Computed values

Co8Ge (space group I4/mmm, #139) by r2SCAN -> r.m.s. velocity on the Fermi surface 4.25 10⁵ m/s, plasma frequency for light polarized along a 4.75 eV, ħω_p,b 4.75 eV, ωp,c 5.73 eV
BaAg2GeS4 (space group P3121, #152) by HSE06 -> computed direct band gap 2.53 eV
YGa3B4O12 (space group R32, #155), temperature: 300 by PET-MAD, anharmonic (SCPH), on a structure that the potential relaxed and DFT didn't -> anharmonicity measure σ^A at 300 K without zero-point motion (SCPH, machine-learned potential) 0.19
In3VO6 (space group R-3, #148), (11-23)-oriented surface by r2SCAN -> surface energy 1.2 J m⁻²
TaMoC (space group C2/m, #12), (001)-oriented surface by r2SCAN -> work function 4.4 eV
YScO2 (space group R-3m) by r2SCAN -> D_calc 4.12 g/cm³
BaMg11Au (space group C2/m), (001) surface by r2SCAN -> work function 2.9 eV
SmZnGe (space group P63/mmc) by r2SCAN (remark: 4f moments left out) -> magnetization M 0.0 μ_B/atom
Sr2TiO(AsO4)2 (space group P21/c, #14) by HSE06 -> volume per atom 13 Å³/atom
SrSnGeO5 (space group C2/c, #15) by r2SCANh -> magnetization M 0.0 μ_B/atom
Au2SnF8 (space group P-1, #2) by r2SCAN+rVV10 -> computed bandgap 1.9 eV
MgV2O6 (space group C2/c) by r2SCAN+U -> heat of formation -2.5 eV/atom [measured: MgV2O6 (C2/m): formation enthalpy = -2200.5 kJ/mol (298 K)]